Computed values

Formula  Symmetry  Case  Theory  Remark  Result
amorphous HfO2 with 6.7 OH per nm²  -  reaction Hf(MeCp)2Me(OMe) → Hf(MeCp)2(OMe)* + Me* (Hf(MeCp)2Me(OMe) = methoxo(methyl)bis(methylcyclopentadienyl)hafnium), 1.19 nm² cell  r2SCAN+rVV10  one patch of a glass that a learned potential made; other bonds change too  length of the new Hf-O bond in the product 2.12 angstrom; length of the new C-Hf bond in the product 2.32 angstrom
reaction AlCpCl2* → AlCpCl* + Cl* on Al/Rh-terminated RhAl(110)  -  -  harmonic transition-state theory on rev-vdW-DF2  this method missed its lab check on barriers  log10 of the forward rate constant in s⁻¹ at 200 °C 10.1; log10 of the forward rate constant in s⁻¹ at 300 °C 10.5; log10 of the forward rate constant in s⁻¹ at 400 °C 10.8; log10 of the reverse rate coefficient in s⁻¹ per surface site at 300 °C, for unit coverages of the reacting species 9.6; log10 of the reactive sticking coefficient at 300 °C 0.0
amorphous SiO2 with 1.4 free OH per nm²  -  etch step (*O)3Si(OH) + HF(g) → (*O)2SiF(OH) + *OH (HF breaking the Si-O back bond), at the Si that starts bonded to O at 1.62, O at 1.64, O at 1.64 and O at 1.66 Å, whose 1.64 Å bond breaks, 1.45 nm² cell  rev-vdW-DF2//r2SCAN+rVV10  not checked against measurements; a lower adsorbed state, with the proton already passed, may exist; one patch of a glass that a learned potential made; one site of one small amorphous model; the surface is metastable, as it has a lower form  E_ads = E(surface + reactant) − E(surface) − E(reactant) -0.59 eV
gas-phase silyl group transfer between Nb(CH3O)5 and Si2H6 producing Nb(CH3O)4(SiH3) and SiH3OCH3  -  -  PBE0-D3(BJ)//ωB97X-D3(BJ)  not checked against measurements  H(TS) − H(separated reactants) at 298 K on the singlet (S = 0) surface 72.3 kJ/mol
polar orthorhombic Hf0.5Zr0.5O2 (space group 29) with a cation-site Si fraction of 6.25%  -  (111) film at -2% biaxial strain, one quasi-random Hf15Zr15Si2O64 cell  r2SCAN+rVV10  -  effective number of nearest neighbors of Si 5.2; mean bond length of silicon atoms 1.787 angstrom; effective number of nearest neighbors of Hf 6.3; mean bond length of hafnium atoms 2.102 angstrom; effective number of nearest neighbors of Zr 6.5; mean bond length of zirconium atoms 2.123 angstrom
clean α-Al2O3(0001) surface  -  surface Al atom (bonded to 3 O, and to N of the adsorbate; 0.3 Å above the adsorbate-free surface's top heavy atom) beside intact adsorbed N2H4, coverage 0.73 per nm²  HSE06 ΔSCF on r2SCAN+rVV10 geometries  -  Al 2p3/2 core-level shift with respect to the substrate line -0.33 eV
(0001)-oriented β-Si3N4 with surface concentrations of 6.0 × 10¹⁴ NH2/cm² and 6.0 × 10¹⁴ NH/cm²  -  C atom (bonded to 3 H and Al; one of 2 alike) of intact adsorbed AlHMe2, coverage 0.67 per nm²  r2SCAN ΔSCF on r2SCAN+rVV10 geometries  its lab check passed, but had no case like this  C 1s core-electron binding energy (CEBE) from the adsorbate-free substrate's vacuum level on a scale anchored to one measured line 287.14 eV
substitutional Ge on the Se site in freestanding InSe monolayer  -  -  dielectric-dependent range-separated hybrid r2SCAN  such values missed their lab check  (−1/−2) CTL above the VBM 3.05 eV; (−1/−2) CTL below the CBM 0.12 eV; absolute (-1/-2) transition level (vacuum level = 0) -3.89 eV
elementary step cyclo[C(CH2CH3)CH2CH2CH2CH]* → cyclo[C(CH2CH3)CH2CH2CHCH]* + H* on the Ru(0001) surface  -  -  harmonic transition-state theory on rev-vdW-DF2  this method missed its lab check on barriers  log10 of the forward rate constant in s⁻¹ at 200 °C 11.8; log10 of the forward rate constant in s⁻¹ at 300 °C 12.0; log10 of the forward rate constant in s⁻¹ at 400 °C 12.2; log10 of the reverse rate coefficient in s⁻¹ per surface site at 300 °C, for unit coverages of the reacting species 7.0; log10 of the reactive sticking coefficient at 300 °C 0.0
amorphous 5:1:6 indium-gallium-zinc oxide  -  O atom (bonded to 1 Ga and 3 Zn; 3.06 Å from the defect) at interstitial H (charge -1; as H on metal; nearest metals Ga at 1.6 Å, Ga at 2.4 Å, Zn at 2.4 Å, Zn at 2.9 Å and In at 3.2 Å)  LAK on r2SCAN geometries  such values missed their lab check; a learned potential made the glass; usually not the lowest form at this charge  C_Q(¹⁷O) -2.21 MHz
orthorhombic BaRu2Ge2  Fddd  r2SCAN structure, axes a < b < c  LAK  -  ballistic conductance per unit area across the (001) plane 0.0838 ×10¹⁵ S/m²; ballistic conductance per unit area across the (100) plane 0.135 ×10¹⁵ S/m²; ballistic conductance per unit area across the (010) plane 0.172 ×10¹⁵ S/m²; ballistic conductance per unit area across the (110) plane 0.139 ×10¹⁵ S/m²; ballistic conductance per unit area across the (101) plane 0.126 ×10¹⁵ S/m²; ballistic conductance per unit area across the (011) plane 0.143 ×10¹⁵ S/m²
monoclinic InGaZnO4 (IGZO)  P2/m  Ag_{Ga}, with its cations ordered, net spin 1 μB at charge +1 and 0 μB at charge 0  DD-r2SCAN  -  ΔQ (+1/0) 4.41 amu^½ Å; maximum ionic displacement between the +1 and 0 charge states 0.28 angstrom
clean TiN(100)  -  bis(ethylbenzene)molybdenum adsorbed on a full inhibitor layer of aniline (bound by aniline → C6H6N* + ½ H2; 4.5 per nm²), 1.78 nm² cell  transition-state theory on rev-vdW-DF2//r2SCAN+rVV10  not checked against measurements; a structure isn't fully relaxed; with estimated vibrations  common logarithm of k_des in s⁻¹ for the molecularly adsorbed species leaving intact at 150 °C 12.2
reactant complex of the gas-phase abstraction Ni(tmeda)Cl2 + CH3 → Ni(tmeda)Cl + CH3Cl  -  doublet; tmeda: tetramethylethylenediamine  PW6B95-D3(BJ)//ωB97X-D3(BJ)  not checked against measurements; spin-contaminated  enthalpy relative to the separated reactants at 298 K -62.8 kJ/mol
CsCl-type LiHg  Pm-3m  r2SCAN structure  r2SCAN+SOC  -  ⟨vF⟩ 12.7 ×10⁵ m/s
gas-phase dissociative ionization e⁻ + AuMe(CNMe) → AuMe + CNMe⁺ + 2 e⁻  -  CNMe: methyl isocyanide  PBE0-D3(BJ)//ωB97X-D3(BJ)  not checked against measurements  0 K thermochemical threshold energy 13.12 eV